Simulation summary

With r²SCAN, we obtain for HgCd3S2Te2 in P3m1, #156 an atomic volume of 30 Å^3/atom.
Calculations on HfZrN2 in P63/mmc with r²SCAN (remark: doubtful) yield a resistivity ρ at 300 K of 38 micro-ohm cm.
With CHGNet 0.3.0 (machine-learned potential), we obtain for A15 Mo3Sn in Pm-3n (-3% biaxial strain in the (001) plane) an atomic volume of 16 Å^3/atom.
Calculations on tetragonal rutile vanadium(IV) oxide with N12 yield a density of states within about 0.2 eV of the Fermi energy of 0.544 states/eV per atom, a spin polarisation near the Fermi level of 86.44 % and a highest spin moment of any atom of 1.013 μ_B.
With r²SCAN, we obtain for Li2ZnBr3Cl in Cm, #8 an ε∞ (isotropic average) of 2.846 and a direction-averaged n(0) of 1.687.
With GGA-PBEsol, we obtain for anatase hafnium(IV) oxide (-2% uniaxial deformation along [001]) a frequency of the lowest Γ-point optical mode (negative values denote imaginary frequencies) of 117.2 cm^-1, a Tr(κL)/3 at room temperature of 18.19 W/m-K, a κ_lat ⊥ c at room temperature of 22.66 W/m-K, a c-axis phonon thermal conductivity κph at room temperature of 9.263 W/m-K and an average κL at room temperature (isotopically pure) of 18.27 W/m-K. Experiment gives unstrained HfO2 (phase not stated) a thermal conductivity of 1.14 W/(m K) (298 to 698 K), a thermal conductivity of 1.73 W/(m K) (ceramic) and a thermal conductivity of 1.1 W/(m K) (298 K).
With SevenNet-0+D3(BJ) (machine-learned potential), we obtain for MgCd2Zn2O5 in R3m, #160 (+2% (10-10) biaxial strain, out-of-plane dimension fixed) a frequency of the lowest Γ-point optical mode (negative values denote imaginary frequencies) of 38.90 cm^-1.
With r²SCAN, we obtain for CdHg5Te6 in P31m, #157 a mass density of 7.329 g/cm³, an average distance from each atom to its closest neighbor of 2.844 Å, a cell length a of 8.035 Å, a lattice constant c of 7.621 Å, an average bond length from Cd to its 4 closest atoms of 2.842 Å and an average bond length from Hg to its 4 closest atoms of 2.848 Å.
Calculations on La6MnZnN2 in I4/mmm, #139 with GGA-PBEsol yield a cell length a of 5.354 Å, a lattice constant c of 16.17 Å, a mass density of 7.034 g/cm³, an average distance from each atom to its closest neighbor of 2.589 Å, a minimum first-shell distance around Zn of 3.156 Å and a maximum first-shell bond length around zinc of 3.156 Å.
Calculations on K2InBiCl6 in R3, #146 with HSE06 yield a calculated electronic band gap of 3.1 eV.
With HISS+SOC, we obtain for CaRh2GaSi in I4mm, #107 (pressure: 10 GPa) an atomic volume of 16 Å^3/atom.
Calculations on Sb3AlN3P in P3m1 with HSE06 yield a formation energy of 0.3 eV atom⁻¹.
Calculations on pyrochlore lutetium dititanate ((001) plane strained biaxially by +1%) with HSE06 yield a calculated lowest direct bandgap of 4.239 eV.
With r²SCAN, we obtain for CaMg2P2 in P-3m1, #164 (ε = -3.6% along [0001], all other strain components zero) a frequency of the lowest Γ-point optical mode (negative values denote imaginary frequencies) of 176.8 cm^-1.
With r2SCAN+rVV10, we obtain for C38-type manganese aluminum germanide (-2% uniaxial deformation along [001]) a density of states within about 0.2 eV of the Fermi energy of 0.322 states/eV per atom, a spin polarisation near the Fermi level of 43.65 %, a highest spin moment of any atom of 2.535 μ_B, a strain energy per atom of 4.574 meV per atom and a stress along the uniaxial loading direction (positive for tension) of -5.095 GPa. Measurements on unstrained MnAlGe (Cu2Sb type, P4/nmm) find an ordered moment of 1.7 μB (for Mn, M(I) site).
Calculations on Na2LiTlI4 in Cmmm (+1% biaxial strain in the (010) plane, other dimensions held) with r²SCAN yield an average distance from each atom to its closest neighbor of 3.177 Å, a minimum first-shell distance around Tl of 3.458 Å and a maximum first-shell bond length around thallium of 3.483 Å.
With r²SCAN, we obtain for LaTiPt2Zn in I-4m2 (+2.25% biaxial strain in the (100) plane, other dimensions held) a density of states within about 0.2 eV of the Fermi energy of 1.042 states/eV per atom, a strain energy per atom of 15.22 meV per atom and an average of the two in-plane principal stresses (tension taken as positive) of 5.210 GPa.
With rVV10, we obtain for silver antimony disulfide (AgSbS2) in Pnma, #62 (remark: without LO-TO splitting) a maximum zone-center phonon frequency (no LO-TO splitting) of 311 cm^-1.
With r²SCAN, we obtain for W2Ni6Mg3Zn in I4mm, #107 a mass density of 9.130 g/cm³, an average distance from each atom to its closest neighbor of 2.581 Å, a cell length a of 3.831 Å, a lattice constant c of 21.27 Å, an average bond length from Zn to its 12 closest atoms of 2.614 Å and an average bond length from Mg to its 12 closest atoms of 2.655 Å.
Calculations on ZrNb4 in C2/m, #12 (using the TiNb4 cell parameters) with HSE06 yield a calculated electronic band gap of 0.0 eV.
With GGA-PBEsol, we obtain for molybdenum(IV) telluride (MoTe2) in Pnnm, #58 (remark: doubtful) a λ of 0.211 and an electronic MFP λe (T = 300 K) of 10.45 nm.
Calculations on Na2La4Ta2S11O in P1, #1 (pressure: 4.5 GPa) with revPBE0 yield a calculated lowest direct bandgap of 3.046 eV.
With r²SCAN, we obtain for Y2Pd2O5 in P42/m an electron effective mass m* of 1.47 m₀.
Calculations on B2PAs in Pmc21 (+2.4% biaxial strain in the (001) plane) with GFN1-xTB (tight binding) yield a strain energy per atom of 17.71 meV per atom and an average of the two in-plane principal stresses (tension taken as positive) of 8.967 GPa.
With BLYP, we obtain for Ba2SrSO6 in Fm-3m, #225 an electron effective mass m* of 0.52 m₀.
Calculations on SrCa2O3 in P-3m1 with GGA-PBEsol yield a low-frequency dielectric constant of 17.
Calculations on Rb4ZnSb2 in R-3m, #166 with AK13 yield a hole conductivity effective mass (directional harmonic mean) of 3.448 m₀.
With r²SCAN, we obtain for Cd3HgTe4 in P-43m, #215 a calculated electronic band gap of 0.7 eV. In the lab, Cd0.75Hg0.25Te (alloy, F-43m) shows an optical gap of 1.15 eV (film, electrodeposited as x = 0.72, annealed at 300 C with Hg loss, optical absorption).
Calculations on ZrFeRhGa in F-43m, #216 (pressure: 6 GPa) with HSE06 yield a calculated lowest direct bandgap of 0.872 eV.
With LDA (VWN), we obtain for NbZn in P4/mmm, #123 a density of states within about 0.2 eV of the Fermi energy of 0.491 states/eV per atom and a mean Fermi speed of 5.894 10⁵ m/s.
With SevenNet-0 (machine-learned potential), we obtain for SrYNO in P4/mmm, #123 a stiffness matrix element C44 of 61.06 GPa, a Poisson's ratio (Hill) of 0.240, a longitudinal acoustic velocity (polycrystalline average) of 6.100 km s⁻¹, a transverse elastic wave velocity in the polycrystal of 3.568 km s⁻¹ and an elastic Debye temperature θD of 468.3 K.
Calculations on Ti4IrAg in P4/mmm, #123 with HSE06 yield a frequency of the lowest Γ-point optical mode (negative values denote imaginary frequencies) of 86.61 cm^-1.